DFT results

Calculations on HgMgSe2 (P3m1) with LAK yield a theoretical E_gap of 0.89 eV.
With DFT (PBEsol), we obtain for Co3Cu3Sn2 (Pmm2) (-2.25% uniaxial strain along [010], other dimensions held) a theoretical E_gap of 0.00 eV.
With HSE06 hybrid DFT, we obtain for BiAlO3 (P4mm) (at 2 GPa) a theoretical E_gap of 2.98 eV.
With r2SCAN meta-GGA, we obtain for Sr2TiSnO6 (I4/m) a theoretical E_gap of 3.34 eV.